First-principles data

Tl2ScCrF6 in I4/mmm, no. 139 by r2SCAN+U → magnetization M 0.0 μB per atom
VMoMn in I4mm by r²SCAN → magnetization M 0.0 μB per atom